DFT results

Within DD-PBE0 on HSE06 geometries, an Ag-on-Sn substitution in rutile SnO<sub>2</sub> (charge -1, spin 1, about D2h symmetry, nucleus: Sn with 6 O at 2.06 to 2.07 Å, 5.86 Å from the atom with the most spin, mean of 12 alike) (remark: the isotropic part lacks core polarization) is found to have an isotropic ¹¹⁹Sn hyperfine coupling constant A<sub>iso</sub> of 3.76 MHz and an axial component b of the tin-119 hyperfine tensor (A∥ = A<sub>iso</sub> + 2b) of -0.16 MHz.